{"formula": "amorphous In-Ga-O with In:Ga = 2:1", "case": "In atom (bonded to 5 O at 2.05 to 2.41 Å), no defects, quench #5", "xc": "LAK on r²SCAN geometries", "remark": "such values missed their lab check, which had only other elements; a learned potential made the glass", "quadrupole coupling constant C_Q of ¹¹⁵In [MHz]": 307}